cubic InLaAg₂ (No. 225) / HSE06 / calculated bandgap energy: 0.00 eV
cubic Mg₆HfO₈ (No. 225) / r²SCAN / volume: 10.5 A^3/atom
AuTlBr4 (C2/m), -1.5% biaxial strain in the (010) plane / LDA (remark: doubtful: differences from other cells or methods may come from unequal k-meshes, smearings or other settings; without LO-TO splitting) / highest Γ-point phonon frequency: 236 1/cm
cubic CaCl₂ (No. 225) / r²SCAN / maximum phonon frequency at Γ (simulation cell): 232.6 1/cm